[RPBE] a single Mo adatom at an A step (with a square microfacet) of fcc Co(111) (remark: the adatom is metastable, as it's lower once it enters or rearranges the surface; functionals disagree on its spin): nearest-neighbour distance to Co at the foot of the step = 2.36 angstrom, adatom Bader charge at the step's foot = 0.40 e, absolute Hirshfeld spin moment at the foot of the step = 1.25 Bohr magnetons